- gaseous NbF5(NCMe), name: (acetonitrile)pentafluoroniobium: binary-encounter-Bethe (BEB) theory on Hartree-Fock orbitals with an ωB97M-V threshold (remark: not checked against measurements; its ionization threshold is unsure) electron-impact ionization rate coefficient (Maxwellian electrons, kT = 2 eV) 2.6e-17 m³/s, electron-impact ionization rate coefficient (Maxwellian electrons, kT = 3 eV) 4.8e-16 m³/s, electron-impact ionization rate coefficient (Maxwellian electrons, kT = 5 eV) 6e-15 m³/s, electron-impact ionization rate coefficient (Maxwellian electrons, kT = 10 eV) 5.2e-14 m³/s
- aqueous cleavage of the Ge-O bond of Ge(GeH3)3-OGeH3 (a cluster model of germanium's native oxide) by HF with H3O⁺, associative mechanism, 3 additional explicit waters, preformed etchant complex at 1 mol/L: ωB97M-V/SMD//B3LYP-D4 (remark: this method missed its lab check) Gibbs energy barrier at 25 °C (largest rise from the reactants or any minimum reached first) 8.9 kJ/mol, log10 of the Eyring rate per bond in s⁻¹ (25 °C, 1 mol/L of preassociated etchant) 11.2
- HfC [No. 225], vacancy-mediated Ni diffusion, substitutional on the C site, paired with V_C: DFT-r2SCAN Bader charge of Ni (at the transition state) -1.01 e, magnetic moment of Ni (at the transition state) 0 μB, relaxation volume (at the transition state) 15.1 Å³, shortest Ni-C distance (at the transition state) 1.94 Å, shortest Ni-Hf distance (at the transition state) 2.39 Å
- V_O defect in amorphous In-Al oxide, In/Al = 2/1, site-averaged, Fermi level at the conduction band minimum (n-type limit), ½O2 reference: DD-PBE0 (remark: a learned potential made the glass; not checked against measurements; some of its traps are shallow in r2SCAN, and may ionise in a larger cell) formation energy (charge 0) 3.72 eV
- reaction Al(N(CH3)2)3* → Al(N(CH3)2)2* + N(CH3)2* on Al-terminated θ-CuAl2(001) precovered with 15.9 Al per nm², cell cross-section 1.83 nm^2: harmonic transition-state theory on optB88-vdW//rev-vdW-DF2 (remark: the same calculation in rev-vdW-DF2 missed its lab check on clean surfaces' barriers; the surface itself rearranges; may be too fast, as any rise to the separated fragments isn't counted) log10 of the reaction probability per collision from the gas (300 °C) 0.0
- a-GaZnO (Ga:Zn = 5:1), Ga atom (bonded to 4 O at 1.84 to 1.86 Å), sample 6, generated by quenching, no defect introduced: HSE06 on r2SCAN geometries (remark: such values missed their lab check; a learned potential made the glass) quadrupole coupling C_Q of ⁷¹Ga 17.1 MHz
- F adsorbed on clean Si(111)-2×2 (adatom and rest-atom structure), 5.2 atoms/nm², removal of one surface atom as SiF2(g), 1.53 nm^2 surface supercell: RPBE//r2SCAN+rVV10 (remark: not checked against measurements; a rebuilt layer, which a real surface needn't reach; an upper bound) removal energy (at the easiest site found, with any ligands taken from the surface) 2.00 eV
- hydroxylated α-cristobalite SiO2(101) (single silanols, 4.9 OH/nm²), loss peak (mostly the O-H stretch of hydrogen-bonded OH bonded to Si) in the infrared difference spectrum (after less before, reacting groups only, field normal to the surface, 20 cm-1 line width) of the step Hf-O-H* + Zr(NMe2)4 → Hf-O-Zr(NMe2)3* + HNMe2 (earlier: HfCl4 binds at O-H and loses Cl as HCl, then H2O replaces the grafted group's Cl with OH, releasing HCl (three times)), supercell cross-section 1.6 nm²: r2SCAN+rVV10 (remark: such values missed their lab check in r2SCAN+rVV10; the product may have lower forms) harmonic wavenumber 3357 cm-1
- free-standing monolayer 1T-PtSe2 with one Pt vacancy and one adsorbed Re atom: RPBE on r2SCAN+rVV10 geometries (remark: not checked against measurements; the top is a crossing of two electronic states; a trap on the path costs more to leave; from below, a trap on the path costs more to leave) barrier to pass through the sheet from where it lands (from below) 3.02 eV
- cubic Y2O3 [Ia-3], Hf on Y's site next to interstitial O, charge 0, spin 1/2, on the Y site with 6 O at a mean 2.28 Å, about C1 symmetry: r2SCAN on HSE06 geometries (remark: this charge is never the stable one) net spin on all the Hf atoms -0.01 electrons, net spin on all the O atoms 1.01 electrons, net spin on all the Y atoms 0.00 electrons
- 2H-AlN, Cr_Al, net magnetization 4 μB (q = -1), 5 μB (q = -2): HISS (remark: such barriers missed their lab check, and real ones can be far lower) classical capture barrier from the configuration-coordinate curves (electron capture at charge -1) 0.01 eV, Marcus capture barrier (electron capture at charge -1) 0.01 eV
- a-Ta2O5 surface, OH coverage 4.7 nm⁻², reaction O-Ta(NtBu)(NEt2)2* + H2O → O-Ta(NtBu)(NEt2)(OH)* + HNEt2 (co-reactant's ligand exchange; following O-H* + Ta(NtBu)(NEt2)3 → O-Ta(NtBu)(NEt2)2* + HNEt2; the grafted Ta is bonded to one O of the surface), periodic surface cell, 1.27 nm²: transition-state theory on ωB97M-V//r2SCAN+rVV10 (remark: r2SCAN+rVV10 missed its lab check on barriers; one patch of a glass that a learned potential made; the starting surface has a lower form) log10 of the rate of crossing the barrier in s⁻¹ (from the gas at 1 Torr, per free site, 300 °C) 4.7, log10 of the rate of crossing the barrier in s⁻¹ (from the gas at 1 Torr, per free site, 400 °C) 4.3, log10 of the rate constant of crossing the barrier in s⁻¹ (from the adsorbed state, 100 °C) 8.8, log10 of the rate constant of crossing the barrier in s⁻¹ (from the adsorbed state, 200 °C) 9.7, log10 of the rate constant of crossing the barrier in s⁻¹ (from the adsorbed state, 300 °C) 10.3, log10 of the rate constant of crossing the barrier in s⁻¹ (from the adsorbed state, 400 °C) 10.7
- HCOOH* → HCO* + OH* on (CH3)3CN/Mo(110) ((CH3)3CN precoverage = 2.9 nm⁻²), cell cross-section 1.75 nm^2: rev-vdW-DF2 C-O distance in the transition state (breaking bond) 1.74 Å, magnitude of the transition state's imaginary frequency (rigid slab) 350 cm-1, net Bader charge on the adsorbate in the transition state -1.19 e, zero-point correction to the forward barrier -0.07 eV
- gaseous RhCl(CO)2, 10 Pa in 100 Pa N2: ωB97M-V//PBE0-D3(BJ) (remark: not checked against measurements) log10 of the equilibrium fraction of formula units that are monomers (100 °C) -10.9, log10 of the equilibrium fraction of formula units that are monomers (200 °C) -7.0, log10 of the equilibrium fraction of formula units that are monomers (400 °C) -2.8
- the first intermediate in the aqueous cleavage of the Si-O bond of Si(OH)F2-OSiH3 (a cluster model of SiO2) by H3PO4, 2 further explicit waters, etchant at 1 mol/L, associative path; at this point: adduct: ωB97M-V/SMD//B3LYP-D4 Si-O Wiberg bond order (bond to the leaving group) 0.66, intrinsic atomic orbital charge on the central Si 1.98 e, intrinsic atomic orbital charge on the leaving O -1.00 e
- silicon-doped, cation-deficient Al0.75Sc0.25N, hexagonal BN-like polymorph with planarity enforced, 6.25% dopant and 2.08% compensating vacancies on cation sites, 0% biaxial strain relative to the wurtzite phase's (0001) plane, one Al32Sc12Si3N48 SQS cell: HSE06 on r2SCAN+rVV10 geometries (remark: not checked against measurements) highest filled level relative to the wurtzite film's (aligned at the anions) 0.58 eV, lowest empty level relative to the wurtzite film's (aligned at the anions) -0.37 eV